Simulation summary

Calculations on rhombohedral LiThNSe in R-3m, No. 166 with HSE yield a lowest optical phonon at the zone centre (negative if imaginary) of 84.36 cm⁻¹.

Calculations on trigonal silver aluminum disulfide (AgAlS2) in P3m1, No. 156 with GGA-PBEsol yield a formation energy of -0.7 eV/atom.

With PET-OMat-S (machine-learned potential), we obtain for monoclinic Pd2SiGe2 in Cm, No. 8 a volume of 18 Å³/atom.

With HISS+SOC, we obtain for monoclinic Hg3In3As2PSe3 in Cm, No. 8 (+4.5% isotropic strain within the (010) plane) a volume of 29 Å³/atom.

Calculations on trigonal Sc3Ni2Pt in P-3m1, No. 164 with GGA-PBEsol yield a calculated band gap of 0.0 eV.

With GGA-PBEsol, we obtain for In2AlP2As in I-4m2 (at 2 GPa) (remark: without LO-TO splitting) a highest zone-center phonon of 413 cm-1.

With HSE, we obtain for cubic ZrRuNiAl in F-43m, No. 216 a volume of 15 Å³/atom.

With PBEsol+DMFT, we obtain for monoclinic CrCuTe4 in P2/m, No. 10 (+1.5% isotropic strain within the (100) plane) a largest lasting moment of a d shell in the paramagnet of 3.432 μB and a largest instantaneous moment of a d shell of 3.640 μB.

Calculations on VSnS2Se2 in P-3m1 (on the lattice of NbSnS2Se2) with HSE yield a largest spin moment on one atom of 1.394 μB.

Calculations on Sr2Cr2OSe2F2 in I4/mmm (at 12 GPa) with LDA yield a magnetic moment of 0.6 μB/atom.

Calculations on trigonal LiRuF6 in P312, No. 149 with GAM yield a largest spin moment on one atom of 2.188 μB.

With GGA-PBEsol, we obtain for MoSi2-type Au2Al in I4/mmm (-0.8% uniaxial strain along [110]) a volume of 16 Å³/atom.

Calculations on tetragonal Y2GaSi2 in P4/mbm, No. 127 with optPBE-vdW yield a volume of 21 Å³/atom.

Calculations on orthorhombic CaLa2CuAl3Ge2 in Amm2, No. 38 with GGA-PBEsol yield a bulk modulus of 71 GPa.

With DSH, we obtain for InGaMo2O8 in P-3m1 a calculated band gap of 5.2 eV.

Calculations on cubic VGaF3 in Pm-3m, No. 221 with AM05 yield a calculated band gap of 0.0 eV.

Calculations on orthorhombic LaPrSc2Pt4Zn2 in C222, No. 21 with PET-OMat-S (machine-learned potential) yield a shear modulus (Hill average) of 20.94 GPa, a Young's modulus (Hill average) of 58.70 GPa, a highest zone-centre vibration of the computed cell of 246.6 cm⁻¹, an energy of mixing from LaScPt2Zn and PrScPt2Zn in the I-4m2 structure of -0.192 meV/atom, a Poisson's ratio (Hill average) of 0.402 and a longitudinal speed of sound in a polycrystal of 3.550 km/s.

Calculations on orthorhombic Ta2Al3Si in Fmmm, No. 69 with r²SCAN yield a volume of 20 Å³/atom.

With r²SCAN, we obtain for monoclinic Cd2Sn2As3Sb in C2, No. 5 a volume of 30 Å³/atom.

With r²SCAN+rVV10, we obtain for rhombohedral CoRh3S8 in R-3m, No. 166 a formation energy of -0.4 eV/atom.

With GGA-PBEsol, we obtain for cubic Ba3Sr in Fm-3m, No. 225 a density of states within about 0.2 eV of the Fermi level of 1.474 states/eV per atom, a mean Fermi velocity of 2.617 10⁵ m/s, a Drude plasma energy (mean over directions) of 2.523 eV and a resistivity times mean free path, ρλ (mean over directions) of 26.06 10⁻¹⁶ Ω m².

With SCAN, we obtain for orthorhombic Sr2ZnO3 in Immm, No. 71 a calculated smallest direct gap of 2.886 eV.

With r²SCAN+D3(BJ), we obtain for orthorhombic Y2ZrScP2 in Immm, No. 71 (-0.8% isotropic strain within the (001) plane) a volume of 20 Å³/atom.

Calculations on Ti3Zn in I4/mmm with r²SCAN yield a lowest optical phonon at the zone centre (negative if imaginary) of 164.8 cm⁻¹, a resistivity from phonons at 300 K (in the basal plane) of 54.51 μΩ cm, a resistivity from phonons at 300 K (along c) of 61.11 μΩ cm, an electron-phonon coupling constant λ of 0.419 and an electrons' mean free path at 300 K of 2.992 nm.